Relaxed structures from a DFT study of interstitial Cu at the Cd core of the Frank partial of interstitial type in CdTe (F-43m)

They can include metastable forms and reference structures, such as a clean host or a free molecule. Learned potentials proposed many of the starting structures, and made any amorphous part.

The defect in the dipole's cell (Cd312CuTe312, charge -1), relaxed in r2SCAN:
625
Lattice="24.1519 -24.6526 0.0031 23.9229 24.6526 -0.1369 0 0 18.5481" pbc="T T T"
Cd 36.13 -7.942 -0.056
Te 36.057 -5.089 -0.064
Cd 38.875 -4.663 -0.053
Te 30.766 -0.583 -0.051
Te 33.591 3.226 -0.1
Te 25.317 3.311 -0.061
Cd 28.056 4.21 -0.068
Te 19.866 7.148 -0.067
Te 28.054 7.073 -0.093
Cd 22.594 8.017 -0.08
Te 22.67 10.87 -0.095
Te 14.635 11.656 -0.057
Cd 17.409 12.22 -0.078
Cd 30.625 -14.774 -0.033
Te 14.676 -12.54 0.001
Te 30.628 -11.961 -0.038
Cd 33.398 -11.354 -0.041
Te 33.348 -8.512 -0.045
Te 17.344 -8.417 -0.016
Cd 12.043 -8.184 0.015
Te 25.313 -8.018 -0.043
Cd 19.916 -7.166 -0.033
Cd 28.018 -7.126 -0.047
Te 12.216 -5.354 0.045
Cd 6.759 -5.117 0.009
Te 19.945 -4.303 -0.03
Te 28.053 -4.282 -0.048
Cd 30.8 -3.463 -0.047
Cd 22.621 -3.306 -0.04
Te 6.719 -2.296 -0.007
Te 38.798 -1.866 0.023
Te 22.604 -0.448 -0.043
Cd 17.045 0.316 -0.037
Cd 25.331 0.457 -0.036
Te 17.021 3.332 0.012
Cd 19.75 4.264 -0.042
Te 11.864 8.56 0.015
Cd 14.703 8.79 -0.038
Cd 11.834 5.805 0.291
Cu 37.052 -0.537 1.5
Cd 37.927 1.846 1.844
Te 8.104 1.544 2.002
Cd 13.669 -1.047 2.088
Te 40.741 1.489 2.142
Cd 45.566 2.401 2.136
Te 40.233 -5.767 2.199
Cd 42.991 -5.137 2.191
Te 15.993 -4.687 2.229
Te 43.156 -2.338 2.152
Cd 8.064 -1.254 2.222
Cd 40.551 -1.301 2.164
Te 34.678 -1.1 2.245
Cd 5.401 2.382 2.172
Te 29.469 3.282 2.245
Te 12.869 4.109 2.226
Cd 32.2 4.224 2.206
Te 37.485 4.58 2.174
Cd 40.041 5.799 2.151
Te 23.963 7.08 2.238
Te 32.123 7.145 2.198
Cd 26.676 8.006 2.22
Cd 34.574 8.663 2.158
Te 26.726 10.859 2.208
Te 18.637 11.093 2.24
Te 34.685 11.516 2.177
Cd 21.369 11.877 2.225
Cd 29.398 11.871 2.19
Te 21.399 14.713 2.206
Te 29.449 14.729 2.184
Cd 24.093 15.601 2.196
Cd 32.035 15.94 2.175
Cd 16.07 16.072 2.224
Te 24.099 18.433 2.176
Cd 26.753 19.405 2.176
Cd 24.125 23.218 2.151
Te 24.274 -23.263 2.269
Te 21.41 -19.438 2.287
Cd 24.031 -18.431 2.285
Te 16.028 -16.039 2.3
Te 31.934 -15.759 2.275
Te 23.969 -15.604 2.284
Cd 18.623 -14.892 2.291
Cd 26.624 -14.652 2.278
Te 34.689 -12.355 2.304
Te 18.651 -12.058 2.295
Cd 13.284 -11.769 2.324
Te 26.616 -11.825 2.281
Cd 29.317 -10.972 2.28
Cd 21.261 -10.923 2.284
Te 37.42 -9.043 2.267
Te 21.294 -8.076 2.284
Te 29.312 -8.143 2.276
Cd 15.929 -7.547 2.271
Cd 32.064 -7.438 2.272
Cd 23.964 -7.082 2.28
Te 8.219 -5.879 2.3
Te 32.044 -4.587 2.274
Te 24.003 -4.233 2.275
Cd 34.837 -3.989 2.281
Cd 18.544 -3.396 2.29
Cd 26.713 -3.32 2.277
Te 2.846 -2.412 2.312
Te 18.494 -0.508 2.287
Te 26.738 -0.466 2.277
Cd 29.482 0.412 2.308
Cd 21.198 0.477 2.27
Te 21.167 3.34 2.274
Cd 23.913 4.225 2.26
Cd 15.655 4.6 2.254
Te 5.065 5.194 2.262
Cd 7.708 6.087 2.269
Te 15.843 7.518 2.268
Cd 18.595 8.235 2.252
Cd 13.343 12.754 2.263
Te 13.418 -8.926 2.353
Cd 10.792 -4.616 2.358
Cd 10.546 9.478 2.367
Te 10.877 -1.776 2.46
Cd 37.233 0.288 4.062
Cd 11.791 5.476 4.432
Cd 38.936 -4.749 4.512
Te 39.067 -1.968 4.465
Cd 44.414 -1.412 4.481
Te 4.047 1.428 4.479
Te 44.43 1.396 4.49
Cd 8.992 2.353 4.532
Te 33.615 3.275 4.534
Cd 35.954 4.999 4.512
Te 41.434 5.126 4.497
Te 28.05 7.078 4.537
Te 35.973 7.89 4.473
Cd 30.737 8.076 4.508
Cd 38.488 9.253 4.486
Te 22.674 10.871 4.542
Te 30.761 10.959 4.509
Cd 25.372 11.794 4.525
Cd 33.289 12.312 4.492
Te 25.419 14.639 4.513
Te 17.36 15.015 4.539
Cd 28.084 15.627 4.501
Cd 20.107 15.713 4.529
Te 20.127 18.529 4.512
Te 28.101 18.469 4.486
Cd 22.81 19.411 4.503
Te 22.892 22.237 4.484
Cd 25.55 -22.248 4.55
Te 25.32 -19.423 4.597
Cd 20.12 -18.5 4.62
Cd 27.953 -18.452 4.586
Te 20.025 -15.69 4.614
Te 27.933 -15.633 4.591
Cd 30.617 -14.775 4.576
Cd 22.652 -14.646 4.605
Te 14.693 -12.548 4.629
Te 30.629 -11.959 4.596
Te 22.63 -11.815 4.606
Cd 33.393 -11.318 4.622
Cd 17.237 -11.242 4.605
Cd 25.3 -10.849 4.601
Te 9.492 -9.496 4.64
Te 33.355 -8.485 4.599
Te 17.326 -8.39 4.59
Te 25.322 -8.01 4.6
Cd 36.143 -7.933 4.596
Cd 19.914 -7.178 4.603
Cd 28.029 -7.111 4.597
Cd 6.79 -5.089 4.595
Te 36.1 -5.076 4.616
Te 19.955 -4.315 4.589
Te 28.077 -4.264 4.596
Cd 14.679 -3.948 4.622
Cd 30.825 -3.43 4.589
Cd 22.628 -3.305 4.591
Te 6.839 -2.258 4.564
Cd 4.151 -1.392 4.605
Te 30.904 -0.551 4.604
Te 22.613 -0.448 4.58
Cd 33.714 0.3 4.611
Cd 17.098 0.416 4.612
Cd 25.338 0.457 4.587
Cd 41.803 2.342 4.568
Te 25.324 3.312 4.575
Te 16.973 3.373 4.573
Cd 28.062 4.217 4.556
Cd 19.73 4.264 4.582
Te 8.986 5.158 4.593
Te 19.864 7.149 4.572
Cd 22.594 8.018 4.557
Te 11.848 8.318 4.62
Cd 14.653 8.752 4.571
Te 14.598 11.614 4.584
Cd 17.376 12.184 4.556
Cd 12.016 -8.133 4.668
Te 12.128 -5.296 4.746
Te 14.586 -1.087 4.675
Te 11.735 1.758 4.936
Cd 11.562 -1.103 5.084
Cd 37.621 1.837 6.267
Te 40.232 -5.793 6.827
Cd 42.98 -5.136 6.833
Te 43.141 -2.335 6.805
Cd 40.531 -1.323 6.77
Te 7.704 1.386 6.798
Te 40.473 1.466 6.834
Cd 45.644 2.393 6.804
Cd 32.181 4.236 6.838
Cd 40.004 5.786 6.823
Te 32.111 7.152 6.828
Cd 34.562 8.662 6.777
Te 26.722 10.861 6.845
Te 34.68 11.515 6.806
Cd 29.393 11.871 6.826
Te 21.402 14.708 6.849
Te 29.439 14.729 6.824
Cd 24.097 15.599 6.834
Cd 32.013 15.959 6.814
Te 24.117 18.432 6.82
Cd 26.775 19.406 6.807
Cd 24.165 23.234 6.791
Te 24.358 -23.245 6.907
Te 21.425 -19.449 6.937
Te 29.224 -19.41 6.917
Cd 24.039 -18.43 6.917
Te 31.918 -15.717 6.909
Te 23.979 -15.603 6.921
Cd 18.605 -14.886 6.926
Cd 26.637 -14.654 6.915
Te 34.694 -12.398 6.92
Te 18.64 -12.05 6.927
Cd 13.284 -11.786 6.94
Te 26.623 -11.825 6.918
Cd 29.323 -10.966 6.914
Cd 21.254 -10.923 6.926
Te 37.418 -9.049 6.915
Te 21.291 -8.074 6.924
Te 29.328 -8.133 6.914
Cd 15.958 -7.612 6.937
Cd 32.077 -7.407 6.916
Cd 23.962 -7.077 6.917
Te 8.153 -5.862 6.948
Te 16.079 -4.758 6.924
Te 32.073 -4.554 6.912
Te 24 -4.228 6.914
Cd 18.59 -3.381 6.907
Cd 26.713 -3.315 6.913
Te 2.885 -2.407 6.916
Te 18.535 -0.5 6.907
Te 26.738 -0.462 6.905
Cd 29.484 0.413 6.895
Cd 21.223 0.485 6.895
Cd 5.099 2.433 6.878
Te 21.158 3.348 6.9
Te 29.46 3.284 6.874
Cd 23.904 4.23 6.885
Te 37.432 4.59 6.868
Cd 7.729 6.145 6.901
Te 23.963 7.084 6.874
Te 15.822 7.506 6.904
Cd 26.675 8.009 6.854
Cd 18.593 8.234 6.891
Cd 10.549 9.415 6.911
Te 18.631 11.089 6.878
Cd 21.368 11.871 6.862
Cd 13.338 12.749 6.907
Cd 16.074 16.047 6.86
Te 16.015 -16.047 6.951
Te 13.428 -8.947 6.963
Cd 34.862 -3.945 6.961
Cd 8.075 -1.431 6.954
Te 34.675 -1.039 7.033
Cd 15.921 4.557 6.963
Cd 10.682 -4.537 7.077
Te 12.994 4.734 7.089
Te 10.752 -1.767 7.596
Te 12.048 2.146 7.639
Cd 36.997 -0.081 8.379
Te 14.529 -0.912 8.812
Cd 9.25 2.512 8.798
Cd 38.908 -4.805 9.134
Cd 14.649 -3.759 9.147
Te 39.025 -2.02 9.056
Cd 44.417 -1.415 9.132
Te 44.378 1.394 9.105
Te 41.433 5.072 9.135
Te 35.942 7.951 9.123
Cd 30.729 8.079 9.145
Cd 38.477 9.284 9.126
Te 30.76 10.961 9.143
Cd 33.284 12.316 9.119
Cd 28.073 15.615 9.146
Te 28.071 18.454 9.141
Cd 22.815 19.421 9.135
Te 22.899 22.248 9.114
Te 25.319 -19.407 9.241
Cd 27.951 -18.435 9.238
Te 20.012 -15.701 9.244
Te 27.942 -15.618 9.24
Cd 30.63 -14.764 9.244
Cd 22.642 -14.658 9.237
Te 30.632 -11.949 9.238
Te 22.631 -11.825 9.24
Cd 33.401 -11.341 9.239
Cd 25.3 -10.852 9.236
Te 33.353 -8.495 9.233
Te 25.325 -8.013 9.234
Cd 36.133 -7.942 9.242
Cd 19.918 -7.166 9.243
Cd 28.03 -7.111 9.234
Te 19.945 -4.303 9.243
Te 28.082 -4.265 9.23
Cd 30.832 -3.433 9.235
Cd 22.62 -3.306 9.233
Te 22.599 -0.448 9.222
Cd 17.044 0.319 9.232
Cd 25.324 0.46 9.214
Te 3.983 1.414 9.237
Cd 41.722 2.264 9.197
Te 25.312 3.314 9.204
Te 33.563 3.31 9.181
Cd 28.049 4.217 9.186
Cd 19.751 4.267 9.23
Cd 35.872 5.097 9.176
Te 9.071 5.251 9.208
Te 28.045 7.078 9.172
Te 19.866 7.152 9.21
Cd 22.595 8.02 9.194
Cd 14.704 8.786 9.237
Te 22.67 10.873 9.185
Te 14.637 11.652 9.22
Cd 25.369 11.79 9.167
Cd 17.413 12.214 9.203
Te 25.408 14.634 9.159
Te 17.376 15.041 9.188
Cd 20.123 15.732 9.169
Te 20.128 18.548 9.156
Cd 25.51 -22.229 9.266
Cd 20.106 -18.512 9.255
Te 14.674 -12.524 9.274
Cd 17.239 -11.264 9.256
Te 9.493 -9.493 9.262
Te 17.345 -8.415 9.258
Cd 12.039 -8.176 9.284
Te 12.213 -5.346 9.316
Cd 6.76 -5.119 9.287
Te 36.081 -5.077 9.282
Te 6.717 -2.298 9.278
Cd 4.051 -1.408 9.278
Te 30.793 -0.551 9.264
Cd 33.518 0.342 9.3
Te 17.022 3.334 9.285
Te 11.866 8.556 9.291
Cd 11.836 5.8 9.564
Cd 37.734 1.93 10.037
Te 8.127 1.543 11.278
Te 43.074 -2.316 11.432
Cd 40.438 -1.355 11.414
Cd 13.677 -1.046 11.363
Te 40.274 1.428 11.433
Cd 5.43 2.389 11.447
Cd 45.565 2.398 11.43
Te 37.396 4.402 11.432
Cd 39.91 5.737 11.404
Cd 34.53 8.707 11.436
Te 31.939 -15.754 11.549
Te 29.369 -8.088 11.549
Cd 15.926 -7.543 11.542
Cd 32.123 -7.332 11.544
Te 40.208 -5.765 11.486
Cd 42.962 -5.123 11.471
Te 15.99 -4.684 11.5
Te 32.158 -4.467 11.549
Te 23.999 -4.239 11.546
Cd 26.709 -3.326 11.545
Cd 8.074 -1.256 11.498
Te 26.69 -0.472 11.544
Cd 21.193 0.479 11.535
Te 21.167 3.341 11.546
Te 29.432 3.297 11.517
Te 12.873 4.109 11.502
Cd 23.913 4.226 11.53
Cd 32.152 4.251 11.501
Cd 15.658 4.6 11.529
Te 5.077 5.199 11.536
Cd 7.719 6.093 11.543
Te 23.963 7.08 11.512
Te 32.098 7.166 11.47
Te 15.848 7.518 11.542
Cd 26.677 8.005 11.495
Cd 18.599 8.241 11.53
Te 26.728 10.857 11.482
Te 18.638 11.1 11.526
Te 34.667 11.551 11.451
Cd 21.37 11.883 11.506
Cd 29.4 11.869 11.467
Cd 13.346 12.751 11.539
Te 21.395 14.72 11.497
Te 29.453 14.727 11.459
Cd 24.091 15.605 11.478
Cd 32.037 15.94 11.456
Cd 16.077 16.074 11.507
Te 24.092 18.438 11.469
Cd 26.75 19.404 11.459
Cd 24.101 23.214 11.472
Te 24.266 -23.264 11.557
Te 21.431 -19.439 11.567
Cd 24.046 -18.414 11.561
Te 15.996 -16.089 11.569
Te 23.978 -15.589 11.558
Cd 18.59 -14.922 11.564
Cd 26.633 -14.627 11.551
Te 34.691 -12.35 11.58
Te 18.642 -12.082 11.568
Cd 13.275 -11.755 11.594
Te 26.641 -11.799 11.554
Cd 21.251 -10.937 11.557
Cd 29.342 -10.921 11.553
Te 37.425 -9.045 11.552
Te 13.412 -8.914 11.624
Te 21.291 -8.087 11.557
Cd 23.961 -7.089 11.553
Te 8.223 -5.879 11.577
Cd 10.797 -4.616 11.635
Cd 34.945 -3.734 11.593
Cd 18.541 -3.394 11.561
Te 2.825 -2.411 11.607
Te 34.973 -0.805 11.581
Te 18.491 -0.506 11.557
Cd 29.406 0.433 11.557
Cd 10.551 9.483 11.641
Te 10.885 -1.777 11.738
Cd 37.035 0.166 13.439
Te 4.069 1.43 13.746
Te 44.3 1.397 13.718
Cd 41.639 2.287 13.739
Cd 35.835 4.995 13.738
Te 41.403 5.091 13.712
Cd 11.797 5.479 13.708
Te 35.953 7.885 13.71
Cd 38.467 9.258 13.742
Cd 25.583 -22.235 13.808
Cd 30.623 -14.762 13.847
Cd 38.896 -4.772 13.815
Te 6.846 -2.259 13.839
Te 38.989 -1.983 13.754
Cd 44.283 -1.416 13.81
Cd 9.006 2.356 13.809
Te 33.538 3.263 13.812
Te 16.976 3.374 13.849
Cd 28.049 4.221 13.845
Te 19.868 7.149 13.848
Te 28.046 7.081 13.817
Cd 22.598 8.015 13.834
Cd 30.733 8.078 13.8
Cd 14.659 8.753 13.845
Te 22.679 10.869 13.818
Te 30.761 10.96 13.789
Cd 25.377 11.791 13.802
Cd 17.377 12.207 13.838
Cd 33.288 12.313 13.787
Te 25.424 14.636 13.788
Te 17.349 15.042 13.84
Cd 28.089 15.624 13.778
Cd 20.096 15.738 13.812
Te 28.108 18.466 13.761
Te 20.095 18.559 13.803
Cd 22.785 19.427 13.783
Te 22.788 22.257 13.775
Te 25.339 -19.413 13.866
Cd 20.088 -18.516 13.871
Cd 27.97 -18.44 13.859
Te 20.009 -15.703 13.882
Te 27.94 -15.621 13.862
Cd 22.638 -14.655 13.875
Te 14.683 -12.545 13.893
Te 30.632 -11.946 13.868
Te 22.628 -11.822 13.878
Cd 33.393 -11.302 13.892
Cd 17.231 -11.244 13.871
Cd 25.298 -10.854 13.873
Te 9.493 -9.496 13.922
Te 33.348 -8.466 13.87
Te 17.321 -8.392 13.859
Cd 12.017 -8.134 13.948
Te 25.325 -8.015 13.871
Cd 36.128 -7.913 13.859
Cd 19.909 -7.182 13.872
Cd 28.031 -7.118 13.869
Cd 6.797 -5.091 13.873
Te 36.067 -5.049 13.887
Te 19.948 -4.319 13.86
Te 28.07 -4.272 13.864
Cd 14.682 -3.949 13.897
Cd 30.815 -3.441 13.864
Cd 22.62 -3.31 13.86
Cd 4.161 -1.391 13.88
Te 14.594 -1.088 13.949
Te 30.785 -0.562 13.859
Te 22.591 -0.453 13.852
Cd 33.537 0.228 13.901
Cd 17.103 0.418 13.888
Cd 25.307 0.46 13.86
Te 25.314 3.313 13.851
Cd 19.734 4.264 13.857
Te 8.992 5.161 13.868
Te 11.853 8.321 13.892
Te 14.604 11.615 13.858
Te 12.131 -5.297 14.023
Te 11.747 1.759 14.218
Cd 11.572 -1.102 14.362
Cd 37.684 2.027 15.247
Cd 45.638 2.398 15.973
Cd 40.017 5.836 16.031
Cd 24.149 23.236 16.038
Te 24.351 -23.242 16.135
Cd 42.936 -5.093 16.116
Te 42.934 -2.282 16.122
Te 7.712 1.386 16.071
Te 40.407 1.497 16.101
Cd 32.183 4.232 16.147
Te 37.418 4.697 16.051
Te 32.116 7.146 16.112
Cd 26.679 8.005 16.14
Cd 34.589 8.627 16.064
Te 26.726 10.857 16.123
Te 34.692 11.487 16.084
Cd 21.369 11.874 16.133
Cd 29.397 11.868 16.108
Te 21.402 14.712 16.116
Te 29.444 14.726 16.101
Cd 24.098 15.602 16.102
Cd 32.018 15.956 16.098
Te 24.116 18.435 16.082
Cd 26.775 19.408 16.074
Te 21.425 -19.444 16.178
Te 29.228 -19.407 16.191
Cd 24.04 -18.424 16.177
Te 16.009 -16.007 16.206
Te 31.92 -15.714 16.179
Te 23.981 -15.599 16.188
Cd 18.609 -14.871 16.195
Cd 26.64 -14.649 16.187
Te 34.695 -12.394 16.186
Te 18.637 -12.038 16.196
Cd 13.286 -11.795 16.218
Te 26.629 -11.82 16.19
Cd 29.329 -10.955 16.19
Cd 21.254 -10.921 16.196
Te 13.43 -8.954 16.239
Te 37.413 -9.044 16.17
Te 21.286 -8.073 16.194
Te 29.342 -8.123 16.188
Cd 15.958 -7.615 16.211
Cd 32.093 -7.376 16.197
Cd 23.958 -7.081 16.185
Te 8.16 -5.866 16.225
Te 40.178 -5.727 16.169
Te 16.079 -4.761 16.199
Te 32.091 -4.523 16.184
Te 23.989 -4.232 16.184
Cd 34.861 -3.779 16.199
Cd 18.589 -3.383 16.182
Cd 26.702 -3.324 16.181
Te 2.869 -2.405 16.176
Cd 8.087 -1.43 16.225
Cd 40.263 -1.28 16.175
Te 34.89 -0.906 16.163
Te 18.535 -0.502 16.185
Te 26.695 -0.47 16.178
Cd 29.423 0.419 16.178
Cd 21.223 0.483 16.178
Cd 5.108 2.437 16.151
Te 21.159 3.345 16.177
Te 29.452 3.286 16.159
Cd 23.905 4.227 16.169
Cd 15.923 4.558 16.239
Cd 7.734 6.148 16.175
Te 23.966 7.08 16.152
Te 15.824 7.508 16.179
Cd 18.595 8.237 16.164
Cd 10.551 9.419 16.181
Te 18.633 11.093 16.15
Cd 13.34 12.754 16.175
Cd 16.057 16.107 16.157
Cd 10.688 -4.538 16.355
Te 12.996 4.738 16.367
Te 10.761 -1.769 16.872
Te 12.052 2.151 16.923
Cd 36.926 0.977 17.832
Te 14.531 -0.916 18.088
Cd 9.248 2.513 18.078
Te 44.462 1.398 18.311
Cd 41.854 2.378 18.314
Cd 14.651 -3.764 18.424
Cd 44.397 -1.414 18.357
Cd 33.526 0.163 18.435
Cd 35.908 4.961 18.426
Te 41.445 5.15 18.353
Te 35.967 7.872 18.395
Cd 30.742 8.073 18.432
Cd 38.468 9.259 18.404
Te 30.766 10.955 18.423
Cd 25.368 11.789 18.439
Cd 33.3 12.295 18.399
Te 25.409 14.632 18.425
Cd 28.073 15.615 18.417
Cd 20.121 15.738 18.433
Te 28.073 18.454 18.407
Te 20.128 18.554 18.403
Cd 22.816 19.424 18.397
Te 22.885 22.25 18.359
Cd 25.487 -22.233 18.509
Te 25.305 -19.41 18.506
Cd 20.135 -18.487 18.502
Cd 27.94 -18.443 18.509
Te 20.024 -15.678 18.509
Te 27.936 -15.625 18.511
Cd 22.655 -14.649 18.508
Te 22.63 -11.819 18.511
Cd 17.235 -11.268 18.529
Cd 25.299 -10.855 18.507
Te 9.501 -9.511 18.54
Cd 4.056 -1.404 18.528
Te 3.968 1.417 18.496
Te 9.07 5.253 18.485
Te 17.374 15.048 18.454
